Relaxed structures from a DFT study of an N vacancy near the interface of amorphous Al2O3 on amorphous Si3N4

They can include metastable forms and reference structures, such as a clean host or a free molecule. Learned potentials proposed many of the starting structures, and made any amorphous part.

A periodic cell (Al52N71O78Si54, net moment 1 μB), relaxed in HSE06:
255
Lattice="11 0 0 0 11 0 0 0 22.616" pbc="T T T"
Si 5.876 1.081 0.126
N 6.564 2.666 0.228
O 0.134 4.704 0.245
Si 0.87 6.179 0.158
N 4.521 4.855 0.267
N 10.728 1.905 0.418
N 0.098 10.231 0.441
O 10.999 7.512 0.496
Si 10.112 8.877 0.714
Al 1.992 9.872 0.731
N 2.324 3.179 0.789
Si 5.984 4.195 0.755
Al 8.807 2.394 0.989
Si 3.223 1.688 1.06
O 8.361 0.68 1.161
N 2.195 6.015 1.192
N 1.987 0.592 1.3
Si 3.155 4.598 1.28
Si 3.293 7.31 1.418
N 6.736 9.322 1.38
Si 0.327 0.646 1.511
N 8.777 6.047 1.665
N 2.47 8.678 2.017
Si 7.189 10.908 2.056
N 6.438 4.668 2.329
N 9.489 8.976 2.261
N 4.679 7.007 2.398
N 4.172 1.793 2.516
Si 5.817 8.384 2.516
Si 8.664 7.492 2.628
N 8.841 3.183 2.695
Si 8.149 4.754 2.67
Si 5.117 0.382 3.043
N 3.714 4.434 2.952
N 10.888 0.341 3.128
N 4.788 9.623 3.121
Si 5.106 5.459 3.162
N 7.077 7.518 3.296
Si 3.137 9.347 3.454
Si 9.638 10.16 3.558
N 8.059 10.837 3.644
Si 3.417 2.878 3.698
N 1.703 2.515 3.944
N 2.741 10.963 3.901
Si 1.277 0.86 4.073
N 0.352 4.957 4.138
N 9.424 7.207 4.079
Si 8.862 3.123 4.449
N 8.419 4.979 4.454
N 5.624 0.721 4.611
Si 10.131 5.83 4.717
Si 7.246 6.48 4.681
N 5.707 5.672 4.776
Si 7.236 0.458 5.02
Si 0.724 3.588 4.958
N 2.738 8.828 5.12
N 10.007 9.53 5.143
N 7.685 2.219 5.309
N 4.035 2.791 5.34
N 10.248 2.804 5.487
Si 9.312 8.007 5.607
Si 2.673 10.529 5.587
N 1.122 0.295 5.713
Si 4.882 1.397 5.93
N 7.611 7.51 5.985
N 10.244 6.714 6.224
Si 5.207 5.551 6.406
N 7.2 10.324 6.374
Si 10.849 10.432 6.353
N 1.503 3.738 6.499
Si 2.95 7.86 6.478
N 3.784 0.295 6.623
Si 3.171 3.454 6.679
N 4.627 7.257 6.716
Si 7.178 2.926 6.819
N 3.79 4.97 7.032
N 9.722 0.521 7.06
Si 7.172 8.686 7.094
N 6.046 1.66 7.2
Si 10.037 2.182 7.166
N 1.848 6.749 7.228
N 6.281 4.402 7.26
Si 0.171 6.525 7.577
N 0.44 9.434 7.615
Si 8.36 10.702 7.569
N 8.787 9.001 7.673
N 8.626 2.901 7.824
N 3.188 8.993 7.846
N 3.49 2.539 8.116
Si 0.882 3.937 8.121
Si 3.514 0.845 8.221
Si 2.94 5.849 8.228
Si 4.554 8.01 8.241
N 0.256 2.396 8.466
N 10.699 5.084 8.463
N 6.18 8.438 8.566
Si 10.164 8.866 8.623
Si 1.821 9.661 8.627
N 2.037 0.33 8.825
Si 6.26 1.131 8.835
Si 6.037 4.082 9.031
N 10.686 7.375 8.984
N 7.604 0.055 9.067
N 2.152 4.611 9.057
N 4.761 0.499 9.375
N 3.824 6.889 9.386
Si 8.292 3.265 9.48
N 6.704 2.571 9.576
Si 3.26 3.441 9.584
N 7.502 4.832 9.583
Si 1.18 1.551 9.676
N 4.665 4.319 10
Si 10.591 6.031 9.952
N 9.915 9.803 9.974
Si 6.191 8.452 10.299
N 1.604 9.159 10.262
Si 8.386 10.339 10.443
N 2.336 2.463 10.624
Al 3.068 8.129 10.692
N 9.349 3.088 10.82
O 6.299 6.763 10.849
N 4.7 9.116 10.848
Si 7.666 5.755 10.905
O 9.222 6.18 10.928
Si 4.579 10.86 10.94
N 0.271 0.851 10.972
Al 4.565 5.82 11.032
Si 0.303 10.063 10.952
O 0.72 5.907 11.07
N 7.478 9.057 11.206
Si 9.84 1.615 11.564
N 8.656 0.447 11.673
O 3.256 0.121 11.924
O 3.434 6.912 11.94
N 5.68 0.437 12.118
Al 2.652 1.772 12.304
Al 9.233 4.026 12.415
O 7.665 4.991 12.442
O 10.996 9.606 12.426
O 4.96 5.187 12.806
Al 0.943 5.805 12.769
Al 7.355 0.31 12.886
Al 7.306 8.466 12.979
O 3.992 2.776 13.085
O 9.819 2.341 13.179
O 10.567 4.718 13.266
Al 5.345 1.754 13.429
O 1.988 4.447 13.355
Al 4.746 10.236 13.383
O 6.168 7.247 13.483
Al 4.303 7.253 13.472
O 1.432 1.71 13.705
O 1.129 7.196 13.713
Al 9.94 9.723 13.715
Al 6.492 5.498 13.82
O 8.884 8.267 13.802
O 7.079 1.777 13.922
Al 0.626 3.366 13.914
Al 3.681 4.411 13.94
O 3.935 8.861 13.911
O 6.622 9.854 13.888
O 8.747 10.908 14.245
O 4.476 0.583 14.471
Al 8.803 1.713 14.83
O 3.812 6.172 14.782
O 0.277 9.857 14.893
Al 1.002 0.531 15.039
Al 0.882 8.193 15.029
O 7.867 5.97 15.087
O 5.959 4.287 15.154
Al 8.823 7.419 15.398
O 8.748 3.421 15.489
Al 7.476 10.263 15.549
O 10.507 1.259 15.696
O 0.556 3.569 15.689
O 3.39 3.691 15.664
O 10.528 7.387 15.966
O 2.337 0.123 16.101
Al 4.258 0.256 16.188
Al 7.469 4.57 16.184
Al 3.101 6.761 16.247
O 2.199 8.278 16.202
O 8.111 8.77 16.323
O 8.171 0.864 16.418
O 6.032 10.69 16.423
Al 4.953 3.467 16.503
Al 10.069 3.566 16.645
O 1.75 5.684 16.604
Al 1.974 3.933 16.692
O 4.885 1.762 16.867
Al 0.162 6.285 17.198
Al 9.925 0.8 17.342
Al 6.617 1.301 17.267
O 9.786 5.172 17.347
Al 2.331 9.719 17.266
O 6.821 3.187 17.351
O 6.795 5.663 17.566
O 3.985 10.112 17.58
O 4.152 6.809 17.654
O 9.6 2.476 17.961
O 9.581 10.183 18.033
O 4.554 4.147 18.1
Al 5.848 6.963 18.231
Al 8.223 8.94 18.206
O 0.494 0.795 18.345
O 1.5 3.414 18.312
O 6.366 8.596 18.287
O 1.345 9.258 18.606
Al 5.424 10.091 18.618
Al 6.313 4.315 18.746
O 6.712 0.38 18.808
O 0.804 6.426 18.818
O 8.98 7.419 18.805
Al 3.661 6.205 19.294
Al 10.979 10.276 19.271
Al 1.477 1.904 19.409
Al 9.188 5.755 19.379
Al 9.206 3.144 19.514
O 7.915 4.458 19.602
O 3.264 1.778 19.687
Al 4.017 3.357 19.654
O 10.342 4.452 19.78
O 5.37 6.156 19.84
Al 1.098 4.796 19.934
Al 1.268 7.809 19.866
O 2.943 4.777 19.979
O 3.079 7.698 19.996
O 8.041 9.438 20.02
O 4.51 10.14 20.141
Al 7.926 0.274 20.236
O 5.702 3.412 20.193
O 9.804 0.259 20.434
O 8.122 2.078 20.362
O 10.855 8.772 20.404
Al 9.2 8.173 20.596
O 1.401 0.514 20.687
Al 3.311 0.314 20.932
O 1.05 3.123 20.926
O 9.077 6.442 21.084
Al 7.218 3.385 21.231
O 1.132 6.295 21.166
Al 4.099 8.69 21.169
O 5.923 8.1 21.484
O 6.768 0.045 21.66
Al 10.94 0.507 21.691
Al 5.326 6.342 21.854
O 2.845 9.74 21.857
O 6.83 5.261 22.212
Al 7.039 9.277 22.209
O 8.767 3.735 22.306
O 8.832 8.77 22.285
N 4.206 1.15 22.367
Al 8.688 5.493 22.527
O 3.914 7.449 22.495
Si 0.814 3.224 22.584

A periodic cell (Al52N71O78Si54, charge -1), relaxed in HSE06:
255
Lattice="11 0 0 0 11 0 0 0 22.616" pbc="T T T"
Si 5.933 1.034 0.152
N 6.579 2.68 0.198
O 0.151 4.702 0.237
Si 0.869 6.184 0.161
N 4.527 4.857 0.263
N 10.738 1.912 0.4
N 0.093 10.228 0.43
O 10.983 7.513 0.488
Si 5.995 4.191 0.739
Si 10.089 8.887 0.708
Al 1.986 9.868 0.739
N 2.338 3.166 0.789
Al 8.802 2.39 0.985
Si 3.245 1.661 1.071
O 8.433 0.68 1.208
N 2.201 6.012 1.188
N 1.977 0.589 1.298
Si 3.161 4.588 1.276
Si 3.3 7.305 1.432
N 6.667 9.304 1.393
Si 0.311 0.647 1.504
N 8.774 6.046 1.654
Si 7.03 0.008 1.944
N 2.469 8.671 2.024
N 9.46 8.984 2.248
N 6.434 4.66 2.325
N 4.675 6.984 2.415
N 4.159 1.752 2.551
Si 8.665 7.491 2.622
Si 5.807 8.375 2.559
N 8.841 3.197 2.696
Si 8.142 4.761 2.664
N 3.711 4.412 2.951
Si 5.122 0.326 3.116
N 10.873 0.343 3.119
Si 5.098 5.438 3.16
N 4.767 9.558 3.243
N 7.085 7.489 3.31
Si 3.11 9.32 3.484
Si 9.579 10.195 3.535
N 8.031 10.872 3.639
Si 3.411 2.851 3.7
N 2.707 10.938 3.914
N 1.692 2.502 3.957
N 9.492 7.211 4.038
Si 1.254 0.848 4.068
N 0.354 4.94 4.14
Si 8.843 3.124 4.447
N 8.412 4.996 4.451
N 5.6 0.708 4.677
Si 10.136 5.823 4.703
Si 7.221 6.459 4.694
N 5.689 5.651 4.787
Si 7.226 0.454 5.01
Si 0.712 3.571 4.963
N 9.98 9.541 5.134
N 2.669 8.821 5.152
N 7.659 2.237 5.317
N 4.014 2.785 5.358
N 10.227 2.804 5.494
Si 9.329 7.997 5.551
Si 2.634 10.53 5.6
N 1.09 0.308 5.721
Si 4.858 1.394 5.967
N 7.626 7.509 5.974
N 10.238 6.71 6.216
Si 10.819 10.431 6.348
Si 5.182 5.542 6.413
N 7.187 10.326 6.389
N 1.481 3.735 6.511
Si 2.922 7.857 6.496
N 3.745 0.292 6.645
Si 3.148 3.449 6.686
N 4.601 7.248 6.717
Si 7.159 2.928 6.825
N 3.769 4.962 7.046
N 9.702 0.52 7.078
Si 7.182 8.687 7.084
N 6.025 1.673 7.232
Si 10.017 2.18 7.17
N 1.828 6.744 7.249
N 6.265 4.407 7.274
Si 0.148 6.525 7.579
N 0.425 9.436 7.616
Si 8.336 10.706 7.585
N 8.759 9.014 7.72
N 8.608 2.901 7.834
N 3.176 8.985 7.866
N 3.464 2.537 8.128
Si 0.864 3.936 8.13
Si 3.491 0.844 8.238
Si 2.923 5.845 8.239
Si 4.546 8.003 8.24
N 0.236 2.397 8.479
N 10.681 5.086 8.472
N 6.172 8.427 8.559
Si 10.151 8.873 8.627
Si 1.804 9.659 8.632
N 2.018 0.327 8.845
Si 6.246 1.142 8.857
Si 6.027 4.084 9.041
N 10.665 7.378 8.985
N 7.59 0.069 9.087
N 2.133 4.611 9.072
N 4.745 0.505 9.388
N 3.819 6.883 9.392
Si 8.281 3.264 9.489
N 6.693 2.578 9.606
Si 3.246 3.442 9.591
N 7.496 4.834 9.588
Si 1.166 1.555 9.685
N 4.652 4.318 10.008
Si 10.581 6.038 9.956
N 9.918 9.809 9.985
Si 6.19 8.451 10.289
N 1.597 9.153 10.268
Si 8.383 10.34 10.444
N 2.324 2.466 10.634
Al 3.065 8.13 10.688
N 9.343 3.088 10.827
N 4.7 9.114 10.849
Si 7.661 5.755 10.909
O 9.217 6.181 10.94
O 6.294 6.763 10.852
Si 4.574 10.857 10.945
N 0.267 0.854 10.986
Al 4.558 5.825 11.027
Si 0.303 10.066 10.958
O 0.713 5.922 11.073
N 7.479 9.051 11.198
Si 9.835 1.615 11.57
N 8.656 0.443 11.68
O 3.252 0.118 11.926
O 3.429 6.916 11.943
N 5.679 0.436 12.118
Al 2.656 1.771 12.306
Al 9.235 4.027 12.42
O 7.664 4.987 12.445
O 0.007 9.607 12.433
O 4.96 5.199 12.805
Al 0.948 5.811 12.77
Al 7.354 0.311 12.886
Al 7.317 8.464 12.97
O 3.998 2.781 13.079
O 9.82 2.341 13.183
O 10.575 4.717 13.264
Al 5.346 1.755 13.427
O 1.996 4.454 13.351
Al 4.761 10.233 13.387
O 6.178 7.248 13.483
Al 4.313 7.25 13.468
O 1.442 1.713 13.706
O 1.132 7.2 13.716
Al 9.95 9.725 13.718
Al 6.498 5.501 13.82
O 8.896 8.267 13.793
O 7.081 1.777 13.922
Al 0.639 3.368 13.912
Al 3.688 4.416 13.94
O 3.948 8.858 13.911
O 6.634 9.852 13.876
O 8.756 10.911 14.245
O 4.467 0.587 14.46
Al 8.815 1.714 14.831
O 3.819 6.176 14.781
O 0.288 9.862 14.894
Al 1.018 0.533 15.042
Al 0.893 8.199 15.034
O 5.969 4.292 15.144
O 7.882 5.968 15.075
Al 8.838 7.415 15.389
O 8.76 3.422 15.481
Al 7.496 10.27 15.54
O 10.523 1.264 15.688
O 0.575 3.567 15.682
O 3.403 3.697 15.659
O 10.54 7.393 15.965
O 2.354 0.122 16.101
Al 4.276 0.261 16.182
Al 7.482 4.572 16.18
Al 3.107 6.765 16.245
O 2.213 8.287 16.2
O 8.124 8.771 16.303
O 8.19 0.87 16.417
O 6.046 10.715 16.373
Al 4.967 3.474 16.504
Al 10.086 3.567 16.634
O 1.755 5.689 16.59
Al 1.988 3.939 16.691
O 4.89 1.77 16.858
Al 0.17 6.291 17.204
Al 9.954 0.804 17.338
Al 6.626 1.305 17.251
O 6.822 3.197 17.34
O 9.803 5.17 17.322
Al 2.359 9.723 17.273
O 6.802 5.673 17.542
O 4.161 6.817 17.646
O 4.018 10.114 17.571
O 9.625 2.481 17.951
O 9.633 10.172 17.989
O 4.555 4.157 18.094
Al 5.861 6.973 18.214
Al 8.261 8.935 18.177
O 0.524 0.798 18.334
O 1.517 3.417 18.306
O 6.381 8.604 18.261
O 1.382 9.261 18.616
Al 5.437 10.087 18.645
Al 6.315 4.343 18.747
O 6.719 0.378 18.779
O 0.84 6.429 18.812
O 9.011 7.405 18.769
Al 3.687 6.199 19.29
Al 0.004 10.276 19.263
Al 1.495 1.908 19.411
Al 9.194 5.76 19.385
Al 9.223 3.152 19.503
O 7.929 4.463 19.582
O 3.279 1.78 19.682
Al 4.032 3.355 19.657
O 10.358 4.466 19.764
O 5.403 6.141 19.808
Al 1.115 4.803 19.938
Al 1.291 7.807 19.876
O 8.095 9.438 19.941
O 2.961 4.779 19.981
O 3.104 7.686 20.004
O 4.499 10.139 20.142
Al 7.949 0.261 20.206
O 5.719 3.413 20.176
O 8.142 2.073 20.327
O 9.828 0.26 20.406
O 10.869 8.768 20.39
Al 9.207 8.186 20.584
O 1.413 0.52 20.685
O 1.066 3.132 20.916
Al 3.323 0.323 20.957
O 9.078 6.455 21.073
Al 7.232 3.36 21.216
O 1.14 6.303 21.168
Al 4.104 8.693 21.181
O 5.926 8.105 21.453
O 6.795 0.011 21.57
Al 10.945 0.509 21.685
Al 5.338 6.356 21.878
O 2.835 9.729 21.859
O 6.833 5.295 22.219
Al 7.008 9.292 22.243
O 8.78 3.746 22.276
O 8.813 8.786 22.265
N 4.229 1.139 22.377
Al 8.679 5.501 22.516
O 3.935 7.458 22.514
Si 0.833 3.22 22.581
